Calculated properties

Nb [Im-3m], interstitial Pd by RPBE on r2SCAN geometries (remark: not checked against measurements) -> dissolution energy of Pd, referenced to bulk Pd 2.48 eV
ZrSi2 [Cmcm], K at the Zr position (K_Zr) by PBEsol on r2SCAN geometries (remark: not checked against measurements) -> solution energy of K relative to bulk K and bulk Zr 5.07 eV
AlMo3 [Pm-3n], vanadium at the Mo position by optB86b-vdW on r2SCAN geometries (remark: not checked against measurements) -> solution energy of V relative to bulk V and bulk Mo -0.15 eV
Ni3Si [Pm-3m], Pt at the Si position (Pt_Si) by optB86b-vdW on r2SCAN geometries (remark: not checked against measurements) -> solution energy of Pt relative to bulk Pt and bulk Si 2.52 eV
As2Se3 glass, one NO molecule, most stable location in one simulation box, center-to-nearest-atom distance in undisturbed glass: 2.8 Å, shortest contact: N···Se 2.75 Å by rev-vdW-DF2 on r2SCAN+rVV10 geometries (remark: not checked against measurements; a learned potential made the glass; the search can miss sites where the gas takes an electron or reacts) -> incorporation energy relative to the isolated gas species (negative if bound) -0.43 eV
Ni2Si [Pnma], Be on Si's site, rich limits set by the pure elements or spontaneous vacancies, ignoring other compounds by optB86b-vdW on r2SCAN geometries (remark: not checked against measurements) -> solution energy of Be under Ni-rich conditions, relative to bulk Be -1.26 eV, solution energy of Be under Si-rich conditions, relative to bulk Be 0.35 eV
amorphous GeO2, one He atom, at one cell's lowest site, centred 3.21 Å from the nearest atom of the undisturbed glass, closest contact He to O 3.21 Å by r2SCAN on r2SCAN+rVV10 geometries (remark: not checked against measurements; a learned potential made the glass) -> incorporation energy relative to the isolated gas species (negative if bound) 0.00 eV
Mo3Si [Pm-3n], Ru on Si's site, rich limits set by the pure elements or spontaneous vacancies, ignoring other compounds by RPBE on r2SCAN geometries (remark: not checked against measurements) -> solution energy of Ru under Mo-rich conditions, relative to bulk Ru 0.45 eV, solution energy of Ru under Si-rich conditions, relative to bulk Ru 1.67 eV
TiB2 [P6/mmm], C in an interstitial position (C_i), most stable site, C next to 2 B, host B displaced off the lattice sites, C taken from diamond by DFT (r2SCAN) (remark: not checked against measurements) -> dissolution energy neglecting zero-point vibrations 6.20 eV
HfB2 [P6/mmm], Be at the B position (Be_B), rich limits from the elemental reference phases or the onset of spontaneous vacancy formation, neglecting secondary compound phases by RPBE on r2SCAN geometries (remark: not checked against measurements; may not be converged with the cell's size) -> solution energy of Be under Hf-rich conditions, relative to bulk Be -0.80 eV, solution energy of Be under B-rich conditions, relative to bulk Be 0.67 eV
Ta2N [P-31m], Ge at the Ta position (Ge_Ta), rich limits from the elemental reference phases or the onset of spontaneous vacancy formation, neglecting secondary compound phases by PBEsol on r2SCAN geometries (remark: not checked against measurements) -> solution energy of Ge under Ta-rich conditions, relative to bulk Ge 3.17 eV, solution energy of Ge under N-rich conditions, relative to bulk Ge 1.58 eV
ZrB2 [P6/mmm], Bi at the Zr position (Bi_Zr) by DFT (r2SCAN) (remark: not checked against measurements; may not be converged with the cell's size) -> solution energy of Bi relative to bulk Bi and bulk Zr 8.52 eV
Mg_i in amorphous HfO2, q = +2, EF = Eg/2 above the VBM, average of the lowest-energy sites of all cells by HSE06 on r2SCAN geometries (remark: not checked against measurements; a learned potential made the glass; the glass settled further in some cells) -> E_sol (ref. free Mg atom) -4.56 eV
TiN [Fm-3m], Re at the Ti position (Re_Ti), rich limits from the elemental reference phases or the onset of spontaneous vacancy formation, neglecting secondary compound phases by optB86b-vdW on r2SCAN geometries (remark: not checked against measurements) -> solution energy of Re under Ti-rich conditions, relative to bulk Re 3.68 eV, solution energy of Re under N-rich conditions, relative to bulk Re 1.17 eV
TiSi2 [Cmcm], Nb at the Si position (Nb_Si), lowest-energy inequivalent site by RPBE on r2SCAN geometries (remark: not checked against measurements) -> solution energy of Nb relative to bulk Nb and bulk Si 0.93 eV
amorphous TiSi2O6, one CH4 molecule, at one cell's lowest site, centred 3.01 Å from the nearest atom of the undisturbed glass, closest contact H to O 2.42 Å by rev-vdW-DF2 on r2SCAN+rVV10 geometries (remark: not checked against measurements; a learned potential made the glass) -> incorporation energy relative to the isolated gas species (negative if bound) -0.24 eV
extra Co atom in organosilicate glass (SiCOH) with CH2 as a quarter of its bridges, q = -1, EF = Eg/2 above the VBM, average of the lowest-energy sites of all cells by HSE06 on r2SCAN geometries (remark: not checked against measurements; the glass is a bond-switching model) -> E_sol (ref. free Co atom) 0.53 eV
Au [Fm-3m], vacancy-trapped nitrogen, vacancy creation plus N insertion beside 3 Au, NH3 dissociating to supply N and give off H2 by DFT (r2SCAN) (remark: not checked against measurements) -> dissolution energy neglecting zero-point vibrations 5.17 eV, heat of solution with zero-point correction 4.72 eV
Si30B8O72 glass (a borosilicate with cation ratio B:Si = 4:15), one triplet O2 molecule, most stable location in one simulation box, center-to-nearest-atom distance in undisturbed glass: 3.13 Å, shortest contact: O···B 3.00 Å by rev-vdW-DF2 on r2SCAN+rVV10 geometries (remark: not checked against measurements; the glass is a bond-switching model; the search can miss sites where the gas takes an electron or reacts) -> incorporation energy relative to the isolated gas species (negative if bound) -0.25 eV
Al2Pt [Fm-3m], Ir at the Pt position (Ir_Pt), rich limits from the elemental reference phases or the onset of spontaneous vacancy formation, neglecting secondary compound phases by PBEsol on r2SCAN geometries (remark: not checked against measurements) -> solution energy of Ir under Pt-rich conditions, relative to bulk Ir 0.64 eV, solution energy of Ir under Al-rich conditions, relative to bulk Ir -1.95 eV
CuAl2 [I4/mcm], K on Al's site by PBEsol on r2SCAN geometries (remark: not checked against measurements) -> solution energy of K relative to bulk K and bulk Al 2.63 eV
AlTi2C [P6_3/mmc], Hf at the Al position (Hf_Al) by PBEsol on r2SCAN geometries (remark: not checked against measurements) -> solution energy of Hf relative to bulk Hf and bulk Al 1.29 eV
Al_i in amorphous GeSe2, q = +1, EF = Eg/2 above the VBM, average of the lowest-energy sites of all cells by DFT (r2SCAN) (remark: not checked against measurements; a learned potential made the glass; the guest binds to a flaw of the glass in some cells) -> dissolution energy relative to bulk Al -1.68 eV, E_sol (ref. free Al atom) -5.26 eV
TiAl3 [I4/mmm], V on Ti's site by PBEsol on r2SCAN geometries (remark: not checked against measurements) -> solution energy of V relative to bulk V and bulk Ti 0.54 eV